Computed values

A neutral Nb self-interstitial in YScNb₂O₈ in #3 (vs. pure elements, 24 atoms/cell) was studied in SCAN (remark: doubtful: it includes the strain energy of another functional's geometry), where its formation energy equals 3.70 eV.

Within PBE+D3(BJ), the neutral S vacancy (site 4 of 8) in Zr₂WMoS₈ in #156 (vs. pure elements, 36 atoms/cell) is found to have a formation energy of 4.02 eV.